low-density non-crystalline InGaZnO$_4$ (mass density 5.53 g/cm³), H atom (of a hydroxyl; nearest O at 0.986 and 1.85 Å; its O has Zn at 2.12 Å (which has 4 O), In at 2.17 Å (5 O), In at 2.21 Å (6 O)) at interstitial H (charge +1; as a hydroxyl; nearest metals In at 2.5 Å, Zn at 2.6 Å, In at 2.6 Å, Zn at 2.7 Å and Ga at 2.9 Å) by DFT-r2SCAN (remark: such values missed their lab check, which had only other elements; a learned potential made the glass; includes a lasting rearrangement of the glass) => ²H C_Q 0.230 MHz, EFG asymmetry parameter η 0.04